Calculated properties

α-Al₂O₃(0001) hydroxylated to 15.3 bridging OH/nm², reaction O-H* + Si(NMe2)4 → O-Si(NMe2)3* + HNMe2 (first ligand exchange), simulation box cross-sectional area: 1.37 nm2
functional: r2SCAN+rVV10
remark: not checked against measurements
adsorption energy before reaction (negative if bound): -0.88 eV
reaction energy (from the separated reactants to the separated products): -0.52 eV
reaction energy (from the separated reactants to the separated products, at the best site found): -0.60 eV
reaction energy (from the separated reactants to the adsorbed products, before desorption): -1.02 eV
desorption energy of the gaseous product: 0.50 eV

F-terminated monoclinic HfO₂(001) (7.6 bridging F/nm²), S atom (bonded to H and C, and to Hf of the surface; donating an H bond to O) of intact adsorbed EtSH, adsorbed at an areal density of 0.95/nm²
functional: PBEsol ΔSCF on r2SCAN+rVV10 geometries
remark: not checked against measurements; one of several forms of this termination; the surface is metastable, as it has a lower form
core-level S 2p3/2 binding-energy shift (relative to S bonded to H and C in gaseous EtSH): -0.10 eV